First-principles data

compound & space group & case & theory & remark & result \\
\hline
Ti2Pd4Ni2B & I4/mmm & - & MACE-MPA-0 (machine-learned potential) & doubtful: the cell is unstable against strain in DFT & B$_{0}$ 161 GPa \\
AgY$_{5}$Se$_{8}$ & I$\bar{4}$ & - & r2SCAN & - & lattice parameter a 8.711 Å; lattice constant c 8.745 Å; ρ 5.927 g cm⁻³; average nearest-neighbor distance 2.845 Å; minimum distance from Y to its nearest neighbors 2.842 Å; longest Y–X distance (X = first-shell neighbor) 3.283 Å \\
TlGeSbBr6 & P312 & - & PET-OMAD-S (machine-learned potential) & - & heat of formation -0.8 eV/atom \\
AlZnRh$_{4}$Sc$_{2}$ & R$\bar{3}$m & in the unit cell of Sc$_{2}$Rh$_{4}$ZnSn & rev-vdW-DF2 & - & density of states within about 0.2 eV of the Fermi energy 0.343 states/eV per atom \\
Mg$_{2}$SnPb$_{2}$Se$_{5}$ & I4mm & - & r²SCAN-L & - & calculated E$_{gap}$ 0.8 eV \\
BiSn$_{3}$InAg$_{3}$ & Pmm2 & 4.5 GPa & r2SCAN & - & density of states within about 0.2 eV of the Fermi energy 0.332 states/eV per atom \\
Ba$_{4}$AsTe$_{2}$I & I4/mmm & in the unit cell of Ba$_{4}$SbTe$_{2}$I & PBEsol & - & Debye temperature from elastic constants 168.3 K \\
Cu$_{11}$Al & C2/m & - & PBEsol & - & V/N 12 Å3/atom \\